Sc<sub>3</sub>Rh<sub>2</sub>Zn in P4/mmm / hybrid DFT (HSE06) / C<sub>33</sub>: 156.7 GPa / C<sub>44</sub>: 65.62 GPa / Poisson's ratio ν<sub>H</sub> in the Hill approximation: 0.281 / polycrystalline P-wave velocity: 5.463 km/s / transverse wave speed c<sub>T</sub> in a polycrystalline solid: 3.015 km/s / elastic-constant Debye temperature T<sub>D</sub>: 387.1 K
Cu<sub>5</sub>InTe in P4/mmm / DFT (PBEsol) / C<sub>33</sub>: 158.7 GPa / C<sub>44</sub>: 44.01 GPa / Poisson's ratio ν<sub>H</sub> in the Hill approximation: 0.357 / polycrystalline P-wave velocity: 4.208 km/s / transverse wave speed c<sub>T</sub> in a polycrystalline solid: 1.985 km/s / elastic-constant Debye temperature T<sub>D</sub>: 266.8 K